DFT results

Q: What does LAK on r2SCAN geometries give for an In atom (neighbours O at 2.03, 2.10, 2.13, 2.13 and 2.30 Å; nearest metal Ga at 2.89 Å; 2.46 Å from the defect) at interstitial H (charge +1; as a hydroxyl; nearest metals In at 2.5 Å, Ga at 2.5 Å, Zn at 2.5 Å, In at 2.5 Å and In at 3.0 Å) in am-InGaZnO4 (remark: such values missed their lab check, which had only other elements; a learned potential made the glass)?
A: The nuclear quadrupole interaction constant C_Q(¹¹⁵In) is 218 MHz and the η (EFG) is 0.38.

Q: What does HSE06 on r2SCAN geometries give for an In atom (bonded to 5 O; 3.08 Å from the defect) at an O vacancy (charge +2; the missing O was bonded to 3 In; nearest metals In at 1.7 Å, In at 2.3 Å, In at 2.4 Å, In at 3.1 Å and In at 3.3 Å) in amorphous In-Ga-Zn oxide (In:Ga:Zn = 10:1:1) (remark: such values missed their lab check, which had only other elements; a learned potential made the glass; includes a lasting rearrangement of the glass)?
A: The nuclear quadrupole interaction constant C_Q(¹¹⁵In) is 294 MHz.

Task: estimate the DFT (r2SCAN) result for an In atom (bonded to 4 O; 3.10 Å from the defect) at an O vacancy holding two H (charge 0; as two H on metals; the missing O was bonded to 2 In and 1 Ga; nearest metals Ga at 1.9 Å, In at 2.1 Å, In at 2.2 Å, Ga at 3.6 Å and In at 3.7 Å) in amorphous ternary oxide containing indium and gallium in a mole ratio of 1 to 1 (remark: such values missed their lab check, which had only other elements; a learned potential made the glass).
Answer: nuclear quadrupole interaction constant C_Q(¹¹⁵In) -334 MHz and η (EFG) 0.72